Crystal  Symmetry  Method  Cell volume per atom [Å³ per atom]
MoZr<sub>2</sub>N<sub>2</sub>  P4/nmm  DFT (r2SCAN)  12.8